Computed values

We ran PBEsol+SOC on Eu2Pd3 (space group Immm) and found that its magnetic moment is 2.73 μB/atom.